Computed values

Task: estimate the r2SCAN+rVV10 result for AuGeTe2 in Pmm2.
Answer: interband ε2 (0.5 eV) 64, interband ε2 (0.75 eV) 55, interband ε2 (1 eV) 58, interband ε2 (1.25 eV) 53, interband ε2 (1.5 eV) 42 and interband ε2 (2 eV) 32

Task: estimate the r2SCAN+rVV10 result for Cs2Li2SnBr6 in C2/m.
Answer: mean Bader basin volume (Cs) 41.3 Å³, mean Bader basin volume (Li) 4.1 Å³, mean Bader basin volume (Sn) 23.3 Å³ and mean Bader basin volume (Br) 45.3 Å³